Calculated properties

Formula; Theory; Magnetization M [μB/atom]
V-phase Sc₂AlSi₂; r²SCAN; 0.00